r²SCAN gives alpha-PbO₂ (Pbcn, orthorhombic) (at 300 K) a frequency below which heat is carried (50%) of 52 cm-1 and a frequency below which heat is carried (90%) of 186 cm-1.
r2SCAN+rVV10 predicts that FeIn2Se4 (I-42m) (at 600 K) has a frequency below which heat is carried (50%) of 34 cm-1 and a frequency below which heat is carried (90%) of 63 cm-1.
r2SCAN+rVV10 predicts that CaY₂Te₂Se₂ (P2/m, monoclinic) (at 600 K) has a frequency below which heat is carried (50%) of 48 cm-1 and a frequency below which heat is carried (90%) of 114 cm-1.
r²SCAN predicts that Sr2PbO4 (Pbam) (at 300 K) has a frequency below which heat is carried (50%) of 52 cm-1 and a frequency below which heat is carried (90%) of 143 cm-1.
r²SCAN predicts that LaY₃Sc₄O₁₂ (Pm, monoclinic) (at 600 K) has a frequency below which heat is carried (50%) of 63 cm-1 and a frequency below which heat is carried (90%) of 328 cm-1.
r2SCAN+U predicts that MgMnO2 (R-3m) (at 600 K) has a frequency below which heat is carried (50%) of 120 cm-1 and a frequency below which heat is carried (90%) of 346 cm-1.
r2SCAN+U predicts that gamma-CoV₂O₆ (at 600 K) has a frequency below which heat is carried (50%) of 71 cm-1 and a frequency below which heat is carried (90%) of 285 cm-1.
r2SCAN+rVV10 gives Sr₂CdAs₂ (Cmc2₁, orthorhombic) (at 300 K) a frequency below which heat is carried (50%) of 36 cm-1 and a frequency below which heat is carried (90%) of 111 cm-1.
r2SCAN+U gives MnAl₂TiO₆ (R3, rhombohedral) (at 600 K) a frequency below which heat is carried (50%) of 90 cm-1 and a frequency below which heat is carried (90%) of 247 cm-1.
r²SCAN predicts that LuWO₄Cl (P1̄, triclinic) (at 300 K) has a frequency below which heat is carried (50%) of 41 cm-1 and a frequency below which heat is carried (90%) of 189 cm-1.
r²SCAN gives LiPdGaF₆ (P3̄1c, trigonal) (at 600 K) a frequency below which heat is carried (50%) of 59 cm-1 and a frequency below which heat is carried (90%) of 126 cm-1.
r²SCAN predicts that CoAsS (P2₁3, cubic) (at 600 K) has a frequency below which heat is carried (50%) of 106 cm-1 and a frequency below which heat is carried (90%) of 181 cm-1.